r²SCAN+rVV10 gives one H2 molecule in amorphous SiCN:H dielectric whose H atomic fraction is 39% (represented by Si₃₆N₂₂C₂₈H₅₄) (TS structure at one cell's bottleneck, ring: 13 Si, 10 C, 3 N, center to nearest atom of undisturbed glass: 1.99 Å, shortest contact: H–H 2.13 Å) (remark: the glass is a bond-switching model) a largest harmonic wavenumber of the guest species with the host immobilized of 4440 cm⁻¹, a 2nd highest harmonic vibrational wavenumber of the guest in the rigid glass of 550 cm⁻¹, a harmonic vibrational frequency of the guest's 3rd highest mode with the glass atoms frozen of 390 cm⁻¹ and a 4th highest harmonic normal-mode frequency of the gas species with the glass network fixed of 250 cm⁻¹.
rev-vdW-DF2 gives a (101̄1)-oriented surface of niobium disilicide (space group P6₄22) (outer planes as cut: Si/NbSi/Nb/NbSi at depths of 0.0/0.5/1.1/1.7 Å) (remark: not checked against measurements) a surface energy σ (at mid-range chemical potentials) of 2.3 J/m2, a surface energy σ (Si-poor limit) of 2.2 J/m2 and a surface energy σ (Si-rich limit) of 2.4 J/m2.
a collision-limit estimate on r²SCAN-D4//PBE0-D3(BJ) gives the gas-phase reaction NbCl5(NCMe) → NbCl5 + MeCN (NCMe: acetonitrile) (remark: not checked against measurements) an upper bound on log10(k∞/s⁻¹) at 200 °C of 9.2, an upper bound on log10(k∞/s⁻¹) at 300 °C of 10.5 and an upper bound on log10(k∞/s⁻¹) at 400 °C of 11.4.
ωB97X-D3(BJ) gives gaseous CuI2 (name: copper diiodide) a Cu–I distance (center to ligand) of 2.361 Å and an angle subtended at Cu by two I atoms of 180 deg.
HSE06 hybrid DFT predicts that an O vacancy near the interface of Hf₀.₅Zr₀.₅O₂ on SiO₂ on Si(001) (4.7 Å into the amorphous Hf0.5Zr0.5O2 from interface 3, the second interface of SiO2 with Hf0.5Zr0.5O2, at a site bonded to 2 Hf + 1 Zr) (remark: one site in one model; one charge is only metastable; the glass itself may hold the carrier; includes a wider rearrangement of the stack; not converged with the cell's size; a lower structure may be missing; this method missed its lab check) has an ε(+2/+1) − E_VBM, Si of 1.40 eV, a (+2/+1) charge transition level below the CBM of Si of -0.27 eV, a +2/+1 trap level above the valence band edge of amorphous Hf₀.₅Zr₀.₅O₂ of 4.62 eV, a (+2/+1) charge transition level below the CBM of amorphous Hf₀.₅Zr₀.₅O₂ of 0.69 eV, a +2/+1 trap level above the valence band edge of amorphous SiO₂ of 5.26 eV and a (+2/+1) charge transition level below the CBM of amorphous SiO₂ of 2.21 eV.
r²SCAN+rVV10 predicts that 4-atom Ni cluster supported on α-cristobalite SiO₂(101) with a single-silanol density of 4.9 nm⁻² (most stable structure that is 3D or stands on the surface) (remark: may include a change of the surface itself) has a r_min(Ni-Ni) within the cluster of 2.21 Å, a shortest distance to a surface O atom of 1.97 Å, a total Bader charge of the cluster of 0.14 e, a cluster net spin magnetic moment from Hirshfeld analysis of 2.3 μ_B and an adhesion energy relative to the free cluster frozen in its supported geometry (positive = bound) of 2.06 eV.
HSE06 hybrid DFT predicts that an In vacancy in IGZO (space group P2/m) (Ga and Zn ordered in rows, charge 0, spin 1/2, on the In site with 6 O at a mean 2.19 Å, about C1 symmetry, nucleus: In with 6 O at 2.08 to 2.39 Å, 3.13 Å from the atom with the most spin) (remark: the state is in doubt; the isotropic part lacks core polarization) has a ¹¹⁵In hyperfine A-tensor eigenvalue with the smallest absolute value of -20.6 MHz, an indium-115 hyperfine tensor eigenvalue with the second-largest absolute value of -21.1 MHz and a largest-magnitude principal value of the ¹¹⁵In hyperfine tensor of -21.7 MHz.
rev-vdW-DF2 gives an individual Al adatom on a bare (1̄11)-oriented monoclinic HfO₂ substrate (not reacted with the substrate) (remark: the same calculation in r2SCAN+rVV10 missed its lab check; rests on an intact structure that is metastable against reacting with the surface) an adatom adsorption energy vs. free atom, sign chosen so that positive means bound of 2.15 eV.
r²SCAN + Landauer transport predicts that O solute at an interstitial site of the Σ27 (1 4̄ 1)/(1̄1 4̄ 5) asymmetric boundary in fcc Rh, 35.4° (number 46 of 146 candidate sites, most stable first, ranked by a machine-learned force field, solute areal density 1.09 nm⁻²) (remark: this method missed its lab check on pure metals' clean boundaries) has a segregation-induced change in GB specific resistance of 0.026 fΩ m², a resistance–area product (RA) of 0.471 fΩ m², a mean probability of electron backscattering into the (1 4̄ 1) grain for incidence from that grain of 52.8 %, a mean probability of electron backscattering into the (1̄1 4̄ 5) grain for incidence from that grain of 52.4 % and a Landauer conductance divided by cross-sectional area of 1.116 ×10¹⁵ S/m².
r2SCAN meta-GGA gives polar orthorhombic (Pca21) HfO2 with Al on 6.25% of the cation sites and Ta on 6.25% of the cation sites ((001) film at 0% biaxial strain, one quasi-random Hf28Al2Ta2O64 cell, single domain, axis 1 the long one and 3 along the polarization as counted from fluorite) (remark: not checked against measurements) an elastic modulus C44 of 91 GPa, an elastic modulus C55 of 72 GPa and an elastic modulus C66 of 121 GPa.
r2SCAN meta-GGA gives a P-for-N substitution adjacent to interstitial F in wurtzite gallium nitride (energetically preferred configuration in each charge state) (remark: not checked against measurements) a relaxation volume (charge state +1, electron reservoir at the VBM) of 22.2 Å3, a relaxation volume in charge state +1 with the Fermi level at the conduction band minimum of 27.9 Å3, a formation energy shift per percent of tensile biaxial (001) strain, q = +1, at EF = EV of -391 meV/%, a minimum ∂E_form/∂ε over orientations, uniaxial tension along [100] with lateral relaxation, charge state +1, Fermi level at Ev of -164 meV/% and a maximum strain derivative of the defect formation energy over orientations, uniaxial tension along [100], charge state +1, Fermi level at the VBM of -116 meV/%.
r²SCAN-D4//ωB97X-D3(BJ) predicts that the gas-phase dissociation SeMe(vinyl) → SeMe + C2H3 (remark: not checked against measurements) has a bond strength (BDE, 0 K) of 2.98 eV.
DFT-LDA predicts that Mg-doped wurtzite BeO with Mg on 8.33% of cation sites (fully relaxed, single Be₄₄Mg₄O₄₈ SQS, single domain) (remark: not checked against measurements) has a piezoelectric coefficient d33 of 2.7 pm/V, a piezoelectric coefficient d31 of -1.3 pm/V, a piezoelectric coefficient d15 of -1.2 pm/V and a film piezoelectric modulus d33,f under substrate clamping, along c of 2.07 pm/V.
a mean-field microkinetic model on optB88-vdW//rev-vdW-DF2 (worse than guessing on published processes) predicts that ABC-type thermal ALD of Ir on Ir(111) (A = Ir(EtCp)(chd), B = O₃, C = H₂) (doses: 10 Pa for 2 s then 100 Pa for 10 s then 100 Pa for 10 s, with 5 s purges, chd: 1,3-cyclohexadiene) (remark: this model missed its lab check; the model has no sink for the precursor's carbon, so any that stays limits growth; etching; that may be false, as this functional puts deposition too far uphill; the outcome rests on a by-product's vapour pressure, which is very unsure; etching may be this functional's error) has a net growth per cycle (GPC) of Ir at 400 °C of -0.34 atoms/nm².
transition-state theory on r²SCAN+rVV10 predicts that the reaction [C4H9O3P]H* + Hf(NMe2)4 → [C4H9O3P]Hf(NMe2)3* + HNMe2 (Hf(NMe2)4 = tetrakis(dimethylamido)hafnium) at a full inhibitor layer of butylphosphonic acid (bound by BuPO3H2 + H* → PC4H10O3* + H2; 5.1 per nm²) on H/Si(100)-(2×1) at one H per dimer atom (1.18 nm² supercell, gas pressure 10 Pa) (remark: not checked against measurements; from a constrained structure, not a true saddle; the final products' energy is unknown; with estimated vibrations) has a log10 of the site-normalised net rate (s⁻¹) at 150 °C, parallel reactions not considered of -47.1, a log10 of the site-normalised net rate (s⁻¹) at 250 °C, parallel reactions not considered of -39.1 and a log10 of the site-normalised net rate (s⁻¹) at 350 °C, parallel reactions not considered of -33.7.
r²SCAN-D4/SMD//B3LYP-D4 gives the H₃PO₄-promoted hydrolytic cleavage of the Si(NH₂)₂-NH bond (Si–N) in cyclic Si(NH₂)₂NH(SiH₂NH)₂ (a cluster model for silicon nitride) in water (3 additional explicit H₂O, etchant at 1 mol L⁻¹, associative reaction path) (remark: this method missed its lab check) a ΔG(separated reactants → reactant complex) at 25 °C of -21.6 kJ/mol, a relative Gibbs energy of TS1 (Si-O formation, 25 °C, separated reactants taken as zero) of 22.9 kJ/mol, a G_rel of the 1st intermediate (adduct, T = 25 °C, referenced to separated reactants) of 5.9 kJ/mol, a Gibbs free energy change from the separated reactants to the second intermediate, an adduct, at 25 °C of -44.7 kJ/mol, a ΔG(TS3, H transfer) vs. separated reactants at 25 °C of -29.4 kJ/mol and a ΔG(separated reactants → adduct IM3) at 25 °C of -37.5 kJ/mol.